First-principles data

| Compound | Symmetry | Case | Theory | Longest distance from As to its first shell of neighbours [Å] | Strain normal to the (001) plane [%] |
|---|---|---|---|---|---|
| Ga₂Al₃As₃Sb₂ | Imm2, no. 44 | under biaxial strain of -1.5% in the (001) plane | HSE06 | 2.482 | 1.357 |